Computed values

## aqueous conversion of [Ru(NH2OH)(H2O)5]³⁺ (octahedral, doublet, ligand bound by 1 amine N, protonated at O on N) to [Ru(NH2OH)(H2O)5]³⁺ (octahedral, doublet, ligand bound by 1 O on N, protonated at amine N), ligand, in any protonation state: hydroxylamine
r2SCAN-D4/SMD//B3LYP-D4 with no outer waters results
remark: not checked against measurements
standard Gibbs free energy change at 25 °C: -4.8 kJ/mol

## gas-phase dissociative electron attachment e⁻ + SnF4(NHMe2) → SnF3(NHMe2)⁻ (as loosely held pieces) + F
r2SCAN-D4//ωB97X-D3(BJ) results
remark: not checked against measurements
thermochemical threshold at 0 K: 1.55 eV

## R-type BN bilayer whose stacking order changes from Ab Bc to Ab Ca as one layer slides over the other, under -2% biaxial strain, stacking listed bottom to top, anions in uppercase
rev-vdW-DF2 results
remark: not checked against measurements; sensitive to the choice of valence shells
E_DW (shear wall, FK model): 0.691 eV/nm
tensile domain wall energy γ_DW from the Frenkel-Kontorova model: 1.146 eV/nm
width of a tensile stacking boundary according to the Frenkel-Kontorova model: 11.89 nm

## non-crystalline In–Ga–Zn oxide with [In]:[Ga]:[Zn] = 1:1:4, Zn atom (bonded to 4 O; 3.68 Å from the defect) at an O vacancy holding two H (charge +2; as one H on metal and a hydroxyl; the missing O was bonded to 1 Ga and 2 Zn; nearest metals Ga at 1.8 Å, Zn at 1.9 Å, Zn at 2.9 Å, Ga at 3.3 Å and Zn at 3.4 Å)
LAK on r2SCAN geometries results
remark: such values missed their lab check; a learned potential made the glass
QCC C_Q for Zn-67: 13.8 MHz

## isolated system of one neutral aluminum atom and one neutral calcium atom, lowest state found, positive when the dipole vector (− to +) points toward Ca
scalar-relativistic r2SCAN results
dipole moment at a separation of 0.15 Å: -1.51 D
dipole moment at a separation of 0.2 Å: -3.17 D
dipole moment at a separation of 0.25 Å: -3.72 D
dipole moment at a separation of 0.3 Å: -4.04 D
dipole moment at a separation of 0.35 Å: -1.36 D
dipole moment at a separation of 0.4 Å: -0.56 D

## Al–N bond-breaking reaction with two HF in aqueous etching of AlN, modeled by the Al(OH)2(H2O)-NHAl(OH)2(H2O) cluster, 3 more waters included explicitly, 1 mol dm⁻³ etchant with its components already associated, metal first takes up the new ligand
ωB97M-V/SMD//B3LYP-D4 results
remark: this method missed its lab check; no saddle was found, so a constrained structure stands in for it; includes the metal's uptake of water; the metal may hold too few waters; forms with a further bridge, which can be much lower, were left out
electronic energy of TS3 (Al-N bond cleavage) relative to the separated reactants: -127.7 kJ/mol

## α-cristobalite SiO2 cut along the (101) plane and hydroxylated to 4.9 Q³ Si–OH groups per nm², etch step (*O)3SiF + HF(g) + MeOH(g) → (*O)2SiF2 + *OH + CH3OH(g) (HF breaking the Si-O back bond, with MeOH as the proton's relay), simulation box with 1.63 nm² in-plane area
rev-vdW-DF2//r2SCAN+rVV10 results
remark: not checked against measurements; a better way to the gas may need less
E_des of the gaseous product: 0.58 eV

## reaction Al(N(CH3)2)3* → Al(N(CH3)2)2* + N(CH3)2* on Al/Rh-terminated RhAl(110) precovered with 12.4 F per nm², slab area 1.77 × 10⁻¹⁴ cm² per cell
rev-vdW-DF2 results
remark: this method missed its lab check on clean surfaces' barriers; the layer has a lower arrangement that the search missed; the surface itself rearranges; the layer rearranges into a lower form than its reference; may include a further rebuilding of the surface
E_TS relative to the gas-phase reactant: -2.38 eV

## rutile-based superlattice of TiO2 and ZrO2 layered parallel to the (100) plane, P2 phase, 3/3 stacking of cation planes, no applied stress
DD-PBE0 on r2SCAN+rVV10 geometries results
remark: not checked against measurements
theoretical energy band gap: 3.80 eV

## reaction Ir(cyclo[CCH2CH2CHCHCH2CH2CH])* → Ir* + cyclo[CCH2CH2CHCHCH2CH2CH]* on Ir(111) precovered with 3.9 O per nm², slab area 1.03 × 10⁻¹⁴ cm² per cell
RPBE//rev-vdW-DF2 results
remark: this method puts whole depositions too far uphill
surface reaction energy ΔE, each adsorbate in its own cell: 0.96 eV

## clean β-Si3N4(0001) surface, surface Si atom (bonded to 3 N, and to C of the adsorbate; 0.3 Å below the adsorbate-free surface's top heavy atom) beside intact adsorbed acetylacetone (enol), adsorbed at a surface density of 0.67 × 10¹⁴ per cm²
HSE06 ΔSCF on r2SCAN+rVV10 geometries results
remark: its lab check passed, but had no case like this; the surface is metastable, as it has a lower form; at best metastable, as a reacted form is lower
Si 2p3/2 binding energy (referenced to the vacuum level of the adsorbate-free surface, calibrated to one measured line): 106.79 eV
XPS chemical shift of Si 2p3/2 from the substrate component: -0.02 eV

## bond-breaking step that turns adsorbed Ti(NH3)Cl4 into adsorbed Ti(NH3)Cl3 plus chlorine adatom on N/Ti-terminated TiN(100)
optB88-vdW//rev-vdW-DF2 results
remark: the same calculation in rev-vdW-DF2 missed its lab check
intrinsic activation energy of the surface step, from the adsorbed reactant: 0.96 eV